| Crystal | Space group | Case | Method | Remark | Result |
|---|---|---|---|---|---|
| RaMgSbH | No. 156 | - | PET-MAD-S 1.6 (machine-learned potential) | - | single-crystal elastic constant C44 19.07 GPa; ν (Hill average) 0.277; longitudinal wave velocity of the polycrystalline aggregate 3.254 km/s; polycrystalline shear wave velocity 1.807 km/s; Θ_D (elastic) 197.4 K |
| C2N2Te3 | Pnma | +3.6% biaxial strain in the (100) plane | mTASK | doubtful | directionally averaged hole effective mass (harmonic mean) 1.338 m_0 |
| LaMn2GeSi | No. 107 | ferromagnetic | r2SCAN | - | density of electronic states g(E) within roughly 0.4 eV on either side of the Fermi level 0.606 states/eV per atom; near-E_F spin polarization -30.32 %; highest spin moment of any atom 2.354 Bohr magnetons |
| Os9O10 | No. 2 | - | PBEsol | - | lowest zone-center optical phonon frequency (negative if imaginary) 59.81 cm^-1 |
| Au2Al2S3Te | No. 5 | - | r2SCAN | doubtful: two programs disagree under PBEsol | cell volume per atom 23.3 Å³/atom |
| SrZnGa2 | No. 63 | - | PBEsol | - | density of electronic states g(E) within roughly 0.2 eV on either side of the Fermi level 0.344 states/eV per atom |
| TiPtNi2Si4 | No. 6 | - | r2SCAN | - | density of electronic states g(E) within roughly 0.2 eV on either side of the Fermi level 0.505 states/eV per atom |
| WMoRuCo5 | C2 | - | PET-OMat-S (machine-learned potential) | - | bulk modulus B_0 245 GPa |
| Co4FePtNi12 | No. 2 | - | EAM (force field) | - | cell volume per atom 11.1 Å³/atom |
| AlSiSb | No. 156 | +3% equibiaxial strain in (11-20) | M06-2X | - | calculated minimum vertical band gap 2.175 eV |
| Ba3MnSb2O6 | No. 164 | 6 GPa | PET-OMat-S (machine-learned potential) | - | cell volume per atom 17.0 Å³/atom |
| LaYO2Te | I4mm | -0.8% biaxial strain in the (001) plane | HSE06 | - | cell volume per atom 20.4 Å³/atom |
| MnPt9Au2 | No. 123 | (100) biaxial strain, ε_∥ = +1.5%, ε_⊥ = 0 | optB88-vdW | - | net magnetization 0.38 μB per atom |
| CdBr2 | - | two-dimensional (2D) nanosheet, uniaxial strain of +1% in the sheet plane, transverse to the shortest primitive vector | LDA | without LO-TO splitting | highest-frequency Γ mode without LO–TO splitting 187 cm^-1 |
| ZnInGaSe3Te | No. 1 | P1-ordered, unlike-pair fraction 67% | HSE06 | - | calculated E_gap 1.86 eV |
| La2Y2PtCu3 | No. 25 | Pmm2-ordered, unlike-pair fraction 25% | r2SCAN | - | density of electronic states g(E) within roughly 0.4 eV on either side of the Fermi level 0.801 states/eV per atom; relative energy vs. the Pmm2 ordering with 75% heteroatomic pairs -0.182 meV/atom |